DFT results

- Ca$_{2}$MnSbO$_{6}$ [C2/m], shear strain of +1.2% between the [001] and [010] directions: r2SCAN+rVV10 (remark: not the ground state) magnetic moment 0.40 μB/atom
- RbInI$_{4}$O$_{12}$ [C2]: r2SCAN (remark: doubtful) hole mass (harmonic mean over directions) 3.023 m_e
- RhCo6Pt [P-6m2]: PBEsol bulk modulus 245 GPa
- RuCoNi$_{2}$Al$_{6}$ [P3m1]: PBEsol lowest optical phonon at the zone centre (negative if imaginary) 99.95 cm⁻¹